Crystal & System & Method & Remark & Activation barrier (from the adsorbed state) [eV] & Transition-state energy (relative to the separated reactants) [eV] & Reverse barrier (from the adsorbed products) [eV] & Overall barrier (largest rise from any state to a later one, desorption included) [eV] \\
\hline
H-passivated Si(001)-(2×1) with −1.5% biaxial in-plane strain & reaction SiH4(g) + H* → SiH3* + H2(g) (exchange with a surface group; the molecule's Si atom gives one of its own H atoms to the leaving group, and takes the surface's) at a surface Si atom, 2.29 nm² surface cell & ωB97M-V//r²SCAN+rVV10 & not checked against measurements & 2.56 & 2.31 & 2.45 & 2.56 \\